Computed values

* S7Sc4Sn [#164]: vdW-DF2 frequency of the lowest Γ-point optical mode (negative values denote imaginary frequencies) 16.83 cm⁻¹
* C2GeHf4S [#187]: DFT (r2SCAN) ρ(300 K) 41.6 μΩ-cm